Task: estimate the DFT-PBEsol result for B4NPAs2 (P-4m2) (remark: doubtful: the cell is unstable against strain in DFT).
Answer: elastic constant C11 387.6 GPa, elastic constant C12 37.69 GPa, elastic constant C13 92.45 GPa, elastic constant C33 352.5 GPa and elastic constant C44 -451.4 GPa

Task: estimate the DFT-PBEsol result for trigonal Al3As2N (#164) (remark: doubtful: the cell is unstable against strain in DFT).
Answer: elastic constant C11 96.65 GPa, elastic constant C12 157.7 GPa, elastic constant C13 80.81 GPa, elastic constant C33 210.0 GPa and elastic constant C44 48.29 GPa

Q: What does PET-OMat-S (machine-learned potential) give for tetragonal AuCu2In2 (#107)?
A: The elastic constant C11 is 76.71 GPa, the elastic constant C12 is 73.58 GPa, the elastic constant C13 is 60.43 GPa, the elastic constant C33 is 94.12 GPa and the elastic constant C44 is -36.20 GPa.

Task: estimate the DFT-PBEsol result for rhombohedral Ba2BiLaO6 (#148) (remark: doubtful: the cell is unstable against strain in DFT).
Answer: elastic constant C11 165.8 GPa, elastic constant C12 115.2 GPa, elastic constant C13 77.66 GPa, elastic constant C33 157.0 GPa and elastic constant C44 -0.66 GPa

Task: estimate the MACE-MPA-0 (machine-learned potential) result for cubic BiY (#221) (remark: doubtful: the cell is unstable against strain in DFT).
Answer: elastic constant C11 42.12 GPa, elastic constant C12 52.30 GPa and elastic constant C44 -8.32 GPa

Task: estimate the DFT (r2SCAN) result for cubic BiOSc3 (#221) (remark: doubtful: the cell is unstable against strain in DFT).
Answer: elastic constant C11 83.09 GPa, elastic constant C12 107.2 GPa and elastic constant C44 14.51 GPa

Task: estimate the optPBE-vdW result for rhombohedral InKO2 (#166) (remark: doubtful: the cell is unstable against strain in DFT).
Answer: elastic constant C11 129.4 GPa, elastic constant C12 46.86 GPa, elastic constant C13 25.22 GPa, elastic constant C33 234.9 GPa and elastic constant C44 -39.25 GPa

Task: estimate the PET-OMAD-S+D3(BJ) (machine-learned potential) result for BS (P-3m1).
Answer: elastic constant C11 316.4 GPa, elastic constant C12 33.46 GPa, elastic constant C13 18.95 GPa, elastic constant C33 41.75 GPa and elastic constant C44 -7.09 GPa